First-principles data

RhPdIn2 (space group P4/mmm), Cd substituting for In, 1 in 16
functional: PBEsol
energy of substitution: 0.1 eV

Chevrel-phase Mo3Te4, Au_{Mo}, substituted fraction x = 1/12
functional: PET-OMat-S (machine-learned potential)
energy of substitution: 1.2 eV

Ca8Sb5Te (space group I-4), Pb substituting for Sb (site 1 of 2), 1 in 10
functional: PBEsol
energy of substitution: 1.5 eV

Mg2Pd9In (space group P4/mmm), Sn substituting for In, 1 in 4
functional: r2SCAN
energy of substitution: -0.1 eV